DFT (r2SCAN) gives CaPt₈P₂ (C2/m, No. 12) a product of resistivity and electron mean free path along the least favourable axis of 24.5 ×10⁻¹⁶ Ω m².